Calculated properties

Task: estimate the r2SCAN+rVV10 result for a neutral Ge atom on Ga's site in bare A face of GaAs(111) reconstructed with 2×2 periodicity (1.66 nm² slab cell).
Answer: top-layer Ge Bader charge 0.35 e, Bader charge of Ge in the third atomic layer 0.46 e and net atomic charge of Ge from Bader analysis, fifth atomic layer 0.50 e

Task: estimate the DFT-HSE06 result for a v$_{\mathrm{O}}$-H$_{\mathrm{i}}$ pair in hexagonal La$_2$O$_3$ in P-3m1 (charge -3, spin 1, on the O site with 4 La at a mean 2.39 Å, about C3v symmetry, nucleus: La with 7 O at 2.36 to 2.87 Å and 1 H at 2.38 Å, 3.76 Å from the atom with the most spin) (remark: hardly checked against measurements for such a metal; not fully relaxed; the orbital term is left out, and may be large; the isotropic part lacks core polarization).
Answer: ¹³⁹La A-tensor principal component (smallest in magnitude) -7.84 MHz, intermediate-magnitude principal value of the HFC tensor A(¹³⁹La) -7.84 MHz and lanthanum-139 principal hyperfine constant A$_{zz}$ (largest in magnitude) -8.89 MHz

Task: estimate the HISS result for oxygen vacancy with 2 incorporated fluorine atoms near the interface of amorphous La$_2$O$_3$ on amorphous HfO$_2$ (0.5 Å from interface 1 on the amorphous HfO$_2$ side) (remark: one site in one model; a metastable level in HSE06; the glass itself may hold the carrier; includes a wider rearrangement of the stack; its depth differs with its charge; the same calculation in HSE06 missed its lab check).
Answer: E(+1/0) − E$_V$, with E$_V$ of amorphous La$_2$O$_3$ 0.75 eV

Q: What does DFT-HSE06 give for Cd$_{\mathrm{Ge}}$ in diamond-cubic Ge (at the measured lattice, charge 0, spin 1, about C3v symmetry, nucleus: Cd with 4 Ge at 2.51 to 2.57 Å, part of the defect, 2.57 Å from the atom with the most spin) (remark: probably depends on the cell's size; sensitive to the k-mesh; rough, as it's sensitive to the k-mesh; the isotropic part lacks core polarization)?
A: The A$_{iso}$(¹¹¹Cd) is 98.4 MHz and the axial part (A∥ − a$_{iso}$)/2 of the cadmium-111 hyperfine interaction is 24.7 MHz.